Sr2Ir3PtSn4 (P-4m2, #115) by r²SCAN -> net spin moment 0.00 Bohr magnetons per atom
CrSbBr6 (C2, #5) by r2SCAN+U+rVV10 -> net spin moment 0.00 Bohr magnetons per atom
Ba2Sr6Ca3 (R-3m, #166) by r²SCAN -> net spin moment 0.00 Bohr magnetons per atom
CrMn2Rh9 (P4/mmm, #123) by r²SCAN -> net spin moment 0.12 Bohr magnetons per atom
La4NiAl3O12 (I4/mmm, #139) by r2SCAN+U -> net spin moment 0.00 Bohr magnetons per atom
Fe5Pt6Al (Cmmm, #65) by r²SCAN -> net spin moment 1.48 Bohr magnetons per atom
C6H14Cl2CuN6O4 (P21/c, #14) by r2SCAN+rVV10 -> net spin moment 0.03 Bohr magnetons per atom
CrRhPt2 (P4/mmm, #123) by r²SCAN -> net spin moment 0.59 Bohr magnetons per atom
CoNi6Pt (P-6m2, #187) by r²SCAN -> net spin moment 0.85 Bohr magnetons per atom
Ra6EuCl2F12 (P-6, #174) by r²SCAN -> net spin moment 0.33 Bohr magnetons per atom
La6Zn5Sn (Cmmm, #65) by r²SCAN -> net spin moment 0.00 Bohr magnetons per atom
BaCo3(P2O7)2 (P21/c, #14) by r2SCAN+U -> net spin moment 0.00 Bohr magnetons per atom